formula	case	functional	remark	result
amorphous 1:3:6 indium-gallium-zinc oxide	In atom (bonded to 5 O; 3.77 Å from the defect) at an O vacancy holding one H (charge -1; as H on metal; the missing O was bonded to 1 Ga and 3 Zn; nearest metals Ga at 1.7 Å, Zn at 2.0 Å, Zn at 2.7 Å, Zn at 3.1 Å and Zn at 3.2 Å)	r²SCAN	such values missed their lab check, which had only other elements; a learned potential made the glass; it may ionize in a larger cell; metals trap two of the electrons, and in HSE06 such forms are almost never as stable as charge +1	¹¹⁵In C_Q -179 MHz; asymmetry parameter of the nuclear quadrupole interaction 0.50
amorphous indium-gallium oxide (3:1 In:Ga)	In atom (bonded to 6 O; 3.50 Å from the defect) (the lower in coupling of 2 such) at an O vacancy holding two H (charge +2; as one H on metal and a hydroxyl; the missing O was bonded to 1 In and 2 Ga; nearest metals Ga at 1.7 Å, Ga at 2.2 Å, In at 2.4 Å, In at 3.2 Å and Ga at 3.4 Å)	r²SCAN	such values missed their lab check, which had only other elements; a learned potential made the glass; includes a lasting rearrangement of the glass	¹¹⁵In C_Q 242 MHz; asymmetry parameter of the nuclear quadrupole interaction 0.06
amorphous indium-gallium oxide (2:1 In:Ga)	In atom (bonded to 6 O at 2.09 to 2.46 Å), defect-free, quenched sample 1	LAK on r2SCAN geometries	such values missed their lab check, which had only other elements; a learned potential made the glass	¹¹⁵In C_Q 275 MHz
low-density a-InGaZnO4 (ρ = 5.24 g/cm³)	In atom (with a share of the trapped electrons; neighbours O at 2.29, 2.41 and 2.50 Å; nearest metal Zn at 3.04 Å; 2.51 Å from the defect) at interstitial H (charge -1; as a hydroxyl; nearest metals In at 2.5 Å, In at 2.7 Å, Zn at 2.8 Å, In at 2.8 Å and In at 3.1 Å)	LAK on r2SCAN geometries	such values missed their lab check, which had only other elements; a learned potential made the glass; metals trap two of the electrons, and in HSE06 such forms are almost never as stable as charge +1; includes a lasting rearrangement of the glass	¹¹⁵In C_Q -184 MHz; asymmetry parameter of the nuclear quadrupole interaction 0.52
amorphous indium-zinc oxide (2:1 In:Zn)	In atom (bonded to 6 O; to 5 O without the defect; 3.88 Å from the defect) at an O vacancy (charge +2; the missing O was bonded to 3 In and 1 Zn; nearest metals In at 2.1 Å, In at 2.2 Å, Zn at 2.3 Å, In at 2.7 Å and Zn at 3.2 Å)	r²SCAN	such values missed their lab check, which had only other elements; a learned potential made the glass; includes a lasting rearrangement of the glass; the sign means little, as η is near 1	¹¹⁵In C_Q -123 MHz; asymmetry parameter of the nuclear quadrupole interaction 0.94
amorphous indium-zinc oxide (1:5 In:Zn)	In atom (neighbours O at 2.12, 2.16, 2.19 and 2.32 Å; H at 1.82 Å; nearest metal Zn at 3.06 Å; 1.82 Å from the defect) at an O vacancy holding one H (charge +1; as H on metal; the missing O was bonded to 3 In; nearest metals In at 2.1 Å, In at 2.2 Å, In at 2.9 Å, In at 3.5 Å and Zn at 3.6 Å)	HSE06 on r2SCAN geometries	such values missed their lab check, which had only other elements; a learned potential made the glass	¹¹⁵In C_Q 301 MHz; asymmetry parameter of the nuclear quadrupole interaction 0.67
amorphous 1:2:1 indium-gallium-zinc oxide	In atom (bonded to 5 O; 3.37 Å from the defect) at interstitial H (charge -1; as a hydroxyl; nearest metals Ga at 2.4 Å, In at 2.5 Å, Ga at 3.0 Å, In at 3.3 Å and Ga at 3.3 Å)	HSE06 on r2SCAN geometries	such values missed their lab check, which had only other elements; a learned potential made the glass; metals trap two of the electrons, and in HSE06 such forms are almost never as stable as charge +1; includes a lasting rearrangement of the glass	¹¹⁵In C_Q -169 MHz
amorphous In2O3	In atom (neighbours O at 2.13, 2.24, 2.24, 2.24 and 2.36 Å; H at 1.78 Å; nearest metal In at 3.16 Å; 1.78 Å from the defect) at an O vacancy holding two H (charge 0; as two H on metals; the missing O was bonded to 4 In; nearest metals In at 1.8 Å, In at 2.4 Å, In at 2.5 Å, In at 3.1 Å and In at 3.7 Å)	r²SCAN	such values missed their lab check, which had only other elements; a learned potential made the glass	¹¹⁵In C_Q -269 MHz; asymmetry parameter of the nuclear quadrupole interaction 0.49
amorphous In-Zn oxide (In:Zn = 5:1)	In atom (bonded to 6 O; 3.40 Å from the defect) at interstitial H (charge -1; as a hydroxyl; nearest metals In at 2.5 Å, In at 2.6 Å, In at 2.6 Å, In at 2.7 Å and In at 3.0 Å)	r²SCAN	such values missed their lab check, which had only other elements; a learned potential made the glass; it may ionize in a larger cell; metals trap two of the electrons, and in HSE06 such forms are almost never as stable as charge +1; includes a lasting rearrangement of the glass	¹¹⁵In C_Q 222 MHz; asymmetry parameter of the nuclear quadrupole interaction 0.46
amorphous 10:1:1 indium-gallium-zinc oxide	In atom (neighbours O at 2.08, 2.13, 2.13 and 2.13 Å; H at 1.83 Å; nearest metal In at 3.07 Å; 1.83 Å from the defect) at an O vacancy holding one H (charge +1; as H on metal; the missing O was bonded to 3 In; nearest metals In at 2.0 Å, In at 2.3 Å, In at 2.4 Å, In at 3.1 Å and In at 3.6 Å)	LAK on r2SCAN geometries	such values missed their lab check, which had only other elements; a learned potential made the glass	¹¹⁵In C_Q 317 MHz; asymmetry parameter of the nuclear quadrupole interaction 0.47
amorphous In-Ga-Zn oxide (In:Ga:Zn = 2:2:1)	In atom (bonded to 5 O; 3.01 Å from the defect) at interstitial H (charge -1; as a hydroxyl; nearest metals Zn at 2.5 Å, In at 2.6 Å, In at 2.6 Å, Zn at 2.9 Å and Ga at 3.0 Å)	HSE06 on r2SCAN geometries	such values missed their lab check, which had only other elements; a learned potential made the glass; metals trap two of the electrons, and in HSE06 such forms are almost never as stable as charge +1; includes a lasting rearrangement of the glass	¹¹⁵In C_Q -161 MHz
amorphous 2:3:1 indium-gallium-zinc oxide	In atom (bonded to 6 O at 2.12 to 2.25 Å), defect-free, quenched sample 1	HSE06 on r2SCAN geometries	such values missed their lab check, which had only other elements; a learned potential made the glass	¹¹⁵In C_Q 141 MHz
amorphous 5:1:6 indium-gallium-zinc oxide	In atom (bonded to 5 O at 2.05 to 2.22 Å), defect-free, quenched sample 2	HSE06 on r2SCAN geometries	such values missed their lab check, which had only other elements; a learned potential made the glass	¹¹⁵In C_Q 132 MHz
amorphous indium-zinc oxide (1:2 In:Zn)	In atom (with a share of the trapped electrons; neighbours O at 2.14, 2.16, 2.21 and 2.21 Å; H at 2.37 Å; nearest metal In at 3.00 Å; 2.37 Å from the defect) at an O vacancy holding one H (charge -1; as H on metal; the missing O was bonded to 2 In and 2 Zn; nearest metals Zn at 1.9 Å, Zn at 2.0 Å, In at 2.2 Å, In at 2.4 Å and Zn at 3.3 Å)	HSE06 on r2SCAN geometries	such values missed their lab check, which had only other elements; a learned potential made the glass; it may ionize in a larger cell; metals trap two of the electrons, and in HSE06 such forms are almost never as stable as charge +1	¹¹⁵In C_Q 226 MHz; asymmetry parameter of the nuclear quadrupole interaction 0.16
amorphous indium-gallium oxide (1:1 In:Ga)	In atom (bonded to 6 O; 3.53 Å from the defect) at interstitial H (charge +1; as a hydroxyl; nearest metals Ga at 2.4 Å, In at 2.7 Å, Ga at 2.8 Å, In at 2.9 Å and In at 3.1 Å)	LAK on r2SCAN geometries	such values missed their lab check, which had only other elements; a learned potential made the glass; includes a lasting rearrangement of the glass	¹¹⁵In C_Q -206 MHz
amorphous 1:3:2 indium-gallium-zinc oxide	In atom (bonded to 5 O; 3.58 Å from the defect) at interstitial H (charge -1; as H on metal; nearest metals Zn at 1.7 Å, In at 1.8 Å, Ga at 2.8 Å, In at 3.2 Å and Zn at 3.2 Å)	LAK on r2SCAN geometries	such values missed their lab check, which had only other elements; a learned potential made the glass; the structure isn't a minimum in HSE06; usually not the lowest form at this charge	¹¹⁵In C_Q 148 MHz